First-principles data

- KNiSbO4 [Cm]: r2SCAN+U formation energy -1.65 eV atom⁻¹
- rhombohedral Hg3Ga2S6 [R3, rhombohedral]: r2SCAN+rVV10 formation energy -0.46 eV atom⁻¹
- tetragonal BaCeAu4Ge4 [P4/mmm, tetragonal]: r2SCAN formation energy -0.55 eV atom⁻¹
- tetragonal Pd2SeI2 [I4_1/amd, tetragonal]: optB86b-vdW formation energy -0.16 eV atom⁻¹
- ScSbS3 [P21/m]: r2SCAN+rVV10 formation energy -1.22 eV atom⁻¹
- NaCrF4 [P21/c]: r2SCAN+U formation energy -3.07 eV atom⁻¹
- tetragonal BaNiSn3 [I4mm, tetragonal]: PBEsol formation energy -0.53 eV atom⁻¹
- HfTaP [Pnma]: r2SCAN formation energy -1.06 eV atom⁻¹
- ZnFeCrO4 [Imma]: HSE06 formation energy -1.95 eV atom⁻¹
- triclinic Ni5(SeO3)4Br2 [P-1, triclinic]: r2SCAN+U formation energy -1.04 eV atom⁻¹
- trigonal CaMg2Bi2 [P-3m1, trigonal]: r2SCAN formation energy -0.71 eV atom⁻¹
- orthorhombic Ra2GaSbS5 [Pnma, orthorhombic]: r2SCAN+rVV10 formation energy -1.49 eV atom⁻¹
- Ti2NbZn [I4/mmm]: r2SCAN formation energy -0.08 eV atom⁻¹
- monoclinic Tl8S3I2 [C2/m, monoclinic]: r2SCAN+rVV10 formation energy -0.44 eV atom⁻¹
- triclinic AgSnF6 [P-1, triclinic]: r2SCAN formation energy -2.17 eV atom⁻¹
- tetragonal Li2InAlTe4 [I-4, tetragonal]: r2SCAN+rVV10 formation energy -0.79 eV atom⁻¹
- trigonal BaBi2O6 [P-31m, trigonal]: r2SCAN+rVV10 formation energy -1.55 eV atom⁻¹
- rhombohedral LiCu3Si [R3m, rhombohedral]: r2SCAN formation energy -0.13 eV atom⁻¹
- monoclinic CuInTeS [Cc, monoclinic]: HSE06 formation energy -0.51 eV atom⁻¹
- cubic cerium monotelluride [Fm-3m, cubic]: r2SCAN formation energy -1.72 eV atom⁻¹ [observed: formation enthalpy = -1.56 eV/atom (298 K)]
- rhombohedral Ti2Ni2Be15 [R-3m, rhombohedral]: r2SCAN formation energy -0.26 eV atom⁻¹
- tetragonal tribarium silicate [I4/mcm, tetragonal]: HSE06 formation energy -2.97 eV atom⁻¹
- cubic ErRuGa3 [Pm-3m, cubic]: r2SCAN formation energy -0.64 eV atom⁻¹
- Ti4ZnSi7 [I-4m2]: r2SCAN formation energy -0.51 eV atom⁻¹